DFT results

| Compound | Space group | Case | Method | Remark | Result |
|---|---|---|---|---|---|
| α-quartz SiO2(0001) with a silanol number of 9.7 OH/nm² (all geminal) | - | etch step (*O)2SiCl2 + HF(g) → (*O)SiCl2F + *OH (HF breaking the Si-O back bond), periodic slab with a lateral area of 1.44 nm² | RPBE//r²SCAN+rVV10 | r2SCAN+rVV10 missed its lab check on barriers | reaction barrier measured from the adsorbed initial state 1.65 eV; saddle-point energy relative to the separated-reactant asymptote 1.50 eV; energy barrier for the reverse reaction 1.15 eV |
| gaseous Htfac | - | name: trifluoroacetylacetone (enol) | binary-encounter-Bethe (BEB) theory on Hartree-Fock orbitals with an ωB97M-V threshold | not checked against measurements | total electron-impact ionization cross section at 70 eV 13.5 Å²; total electron-impact ionization cross section at 100 eV 14.2 Å²; total electron-impact ionization cross section at 200 eV 12.5 Å²; total electron-impact ionization cross section at 500 eV 7.96 Å²; total electron-impact ionization cross section at 1000 eV 4.99 Å² |
| Al7BN8 | Cm | Zn on the Al site (Zn_Al), ordered compound, not a random alloy, Wyckoff site 4b, 4 × N at d_avg = 1.90 Å | r²SCAN with HSE06 band edges | a charge may not be stable; a further charge may be stable; this method missed its lab check | highest stable defect charge state 3 e |
| bare Ru(0001) | - | tricarbonyl(trimethylenemethane)ruthenium adsorbed on a full inhibitor layer of butylphosphonic acid (bound by BuPO3H2 → PC4H10O3* + ½ H2; 5.7 per nm²), 1.57 nm² cell | transition-state theory on optB88-vdW//r²SCAN+rVV10 | not checked against measurements; the reference layer relaxed to a lower form; with estimated vibrations | log10 of the molecular desorption rate constant in s⁻¹ at 150 °C 11.3; log10 of the molecular desorption rate constant in s⁻¹ at 250 °C 12.5 |
| F interstitial in low-density amorphous InGaZnO4 (5.24 g/cm³) | - | Q = -1, fluoride ion, CN = 3, r(In–F) = 2.27/2.29/2.32 Å | DFT-r2SCAN | a learned potential made the glass | harmonic wavenumber of the highest localised defect vibration (host immobilised) 295 cm^-1; Bader partial charge on that fluorine -0.80 e |
| titanium disilicide (TiSi2) | Fddd | interstitial Ti (Ti_i), axes labelled so that c > b > a | DFT-PBEsol | not checked against measurements | E_f,eff (300 °C, stoichiometric composition) 4.09 eV |
| appearance of Br⁺ from gaseous MoO2ClBr under electron impact (co-products: MoO2Cl + 2 e⁻) | - | - | ωB97M-V//ωB97X-D3(BJ) | not checked against measurements | reaction threshold energy from thermochemistry at 0 K 15.10 eV |
| red copper oxide (Cu2O) | Pn-3m | Mg on the Cu site (Mg_Cu) | DD-RSH-CAM | spin-orbit coupling matters here, and is left out; this method missed its lab check | trap level E_t − E_v (0/+) 1.66 eV; trap depth E_c − E_t (0/+) 0.68 eV |
| polar orthorhombic (Pca21) HfO2 with Si on 6.25% of the cation sites and uncompensated vacancies on 3.12% of the O sites | - | stress-free, one quasi-random Hf30Si2O62 cell, uniform polarization reversal with oxygen crossing the cation planes, through Pbcm | DFT-r2SCAN | not checked against measurements | transition-state energy for polarization switching, relative to the initial polar state 202.6 meV per formula unit; energy difference between the reversed and initial states at fixed dopant positions 24.7 meV per formula unit; spontaneous polarisation along c, taken as half the switched charge 79.3 μC/cm² |
| Rh–OH bond cleavage in gas-phase Rh(OH) | - | - | r²SCAN-D4//ωB97X-D3(BJ) | not checked against measurements; a ground state's spin is unsure; an atom's spin-orbit lowering may be too small | bond dissociation energy at 0 K 3.05 eV |
| H3PO4 attack on an In(OH)2(H2O)-SbH2 cluster representing InSb with In–Sb bond rupture in aqueous medium | - | extra explicit waters: 3, etchant: 1 M, path: new group binds to the metal first | B3LYP-D4/C-PCM | this method missed its lab check; the metal has fewer neighbors than in many solids, so may react far more easily than its film; the metal may hold too few waters; ωB97M-V's barriers on metals are below measured ones | free energy difference at 25 °C between the two points that fix the ωB97M-V barrier (upper minus lower) 124.0 kJ/mol |
| alpha-calcium difluoride | - | Li on the Ca site (Li_Ca) | DD-RSH-CAM | the carriers may be the host's own; a charge may not be stable; a further charge may be stable; this method missed its lab check | highest stable defect charge state 1 e |